Computed values

## trigonal TiTaC(11-20) surface (space group P3m1, trigonal), 7.6 Å film
optB88-vdW results
remark: doubtful: it includes the strain energy of another functional's geometry
surface energy: 3.25 J/m2

## Sc4Au3In (space group R-3m), (11-20) surface, 9.6 Å film
SOGGA results
remark: doubtful: it includes the strain energy of another functional's geometry
surface energy: 1.26 J/m2

## rhombohedral ZnAl4As4Se(11-20) surface (space group R3m, rhombohedral), 4.0 Å film
DFT-r2SCAN results
surface energy: 0.62 J/m2

## orthorhombic BaGa2Si2(1 0 0) surface (space group Cmcm, orthorhombic), 4.3 Å film
DFT-PBEsol results
surface energy: 0.84 J/m2

## orthorhombic TlMnCl3 (thallium manganese chloride) (space group Pnma, orthorhombic), (0 1 0) facet, 7.5 Å film
DFT-PBEsol results
surface energy: 0.18 J/m2

## tetragonal TiAl (titanium aluminide) (space group I4_1/amd, tetragonal), (0 0 1) facet, 10.9 Å film
MS-B86bl results
remark: doubtful: it includes the strain energy of another functional's geometry
surface energy: 1.74 J/m2

## orthorhombic Ag3CuIn(1 0 0) surface (space group Pnma, orthorhombic), 13.9 Å film
DFT (LDA) results
remark: doubtful: it includes the strain energy of another functional's geometry
surface energy: 1.34 J/m2

## rhombohedral La3Y2(0001) surface (space group R-3m, rhombohedral), 14.6 Å film
DFT-r2SCAN results
surface energy: 0.72 J/m2

## tetragonal FeIr2Ni(1 0 0) surface (space group I-4m2, tetragonal), 7.3 Å film
DFT (LDA) results
remark: doubtful: it includes the strain energy of another functional's geometry
surface energy: 3.54 J/m2

## W6Ag (space group R-3), (10-11) surface, 7.8 Å film
EAM (force field) results
surface energy: 2.66 J/m2

## rhombohedral Nb2W5(0001) surface (space group R-3m, rhombohedral), 6.4 Å film
optB88-vdW results
remark: doubtful: it includes the strain energy of another functional's geometry
surface energy: 3.65 J/m2

## orthorhombic Sc2Ni2Zn(0 1 0) surface (space group Immm, orthorhombic), 10.2 Å film
SevenNet-l3i5 (machine-learned potential) results
surface energy: 1.40 J/m2